crystal, case, functional, remark, initial-state Zn 1s binding-energy shift (relative to its element's mean in the defect-free film) [eV], initial-state Zn 1s binding-energy shift (relative to the same atom without the defect) [eV]
Ga-Zn-O in the amorphous phase (Ga:Zn at. ratio 1:5), "Zn atom (bonded to 4 O; 3.11 Å from the defect) at an O vacancy (charge +2; the missing O was bonded to 5 Zn; nearest metals Zn at 2.3 Å, Zn at 2.3 Å, Zn at 2.4 Å, Zn at 2.6 Å and Zn at 2.7 Å)", DFT (r2SCAN), "not checked against measurements; a learned potential made the glass; includes a lasting rearrangement of the glass; without the cell's charged background, about 0.2 eV higher per unit of positive charge; with the core hole its sign may differ", 0.13, -0.12